F5NaTc (C2/c) by r²SCAN => magnetic moment 0.0 Bohr magnetons per atom
WMnRh2 (I4/mmm) by r²SCAN => magnetic moment 0.0 Bohr magnetons per atom
ZrTiCo2 (Fm-3m) by r²SCAN => magnetic moment 0.5 Bohr magnetons per atom
PdZn5Zr6 (Immm) by r²SCAN => magnetic moment 0.0 Bohr magnetons per atom